hybrid DFT (HSE06) predicts that Pb<sub>4</sub>ZnS<sub>3</sub>Se<sub>2</sub> (space group I4mm, #107) has a formation enthalpy of -0.5 eV atom⁻¹.
DFT-PBEsol predicts that Al<sub>2</sub>NP (space group P3m1, #156) has a formation enthalpy of -0.7 eV atom⁻¹.
TPSS predicts that WInO<sub>4</sub> (tungsten indium oxide) (space group Cmmm, #65) has a formation enthalpy of -1.8 eV atom⁻¹.
DFT-PBEsol gives AgGaGe<sub>5</sub> (silver gallium germanide) (space group P4/mmm, #123) a formation enthalpy of 0.2 eV atom⁻¹.
r²SCAN+SOC predicts that Y3Zn2Si (space group P4/mmm) has a formation enthalpy of -0.5 eV atom⁻¹.
DFT-PBEsol gives Sc<sub>3</sub>NiAl<sub>3</sub>Si<sub>2</sub> (scandium nickel aluminum silicide) (space group P-62m, #189) a formation enthalpy of -0.8 eV atom⁻¹.
DFT (r2SCAN) predicts that Tl<sub>2</sub>PdF<sub>3</sub>Br (space group Amm2, #38) has a formation enthalpy of -1.5 eV atom⁻¹.
DFT (r2SCAN) gives intermetallic Mg<sub>6</sub>RhAg (space group I4/mmm, #139) a formation enthalpy of -0.2 eV atom⁻¹.
PET-OMAD-S (machine-learned potential) predicts that CsRbSi<sub>2</sub>H<sub>4</sub> (space group P1, #1) has a formation enthalpy of -0.1 eV atom⁻¹.
r²SCAN+rVV10 predicts that V2NiPd5 (space group I4/mmm) (remark: doubtful) has a formation enthalpy of -0.2 eV atom⁻¹.
DFT (r2SCAN) predicts that Ga<sub>2</sub>Al<sub>2</sub>Sb<sub>3</sub>As (space group Pmm2, #25) has a formation enthalpy of -0.3 eV atom⁻¹.
hybrid DFT (HSE06) predicts that ZnSe (zinc selenide) (space group I4/m, #87) (remark: doubtful: it includes the strain energy of another functional's geometry) has a formation enthalpy of -0.7 eV atom⁻¹. When ZnSe (F-43m) is measured, the formation enthalpy is -163 kJ/mol (298 K).